alpha-cristobalite SiO2 (101) surface carrying 4.9 × 10¹⁴ single silanols/cm², band of the rock of CH3 bonded to Si (the highest in wavenumber of 3 such; 3 modes per cell) at the reacting site before the step O-SiMe3* + Sn(NMe2)4 → O-Sn(NMe2)3* + SiMe3(NMe2) (earlier: SiMe3(NMe2) binds at O-H and loses NMe2 as HNMe2), 1.6 nm² supercell | r2SCAN+rVV10 | share of the named motion in the band 68 %